{"compound": "Zn on Al's site near the interface of amorphous Al2O3 on amorphous In3GaZn2O8", "system": "2.3 Å into the amorphous Al2O3 from interface 2, at a site bonded to 4 O", "method": "HSE", "remark": "one site in one model; shallow levels aren't counted", "equilibrium charge state for EF = E_VBM of a-In3GaZn2O8 [e]": 0.00, "stable defect charge for the Fermi level at the bottom of the conduction band of amorphous In3GaZn2O8 [e]": -1}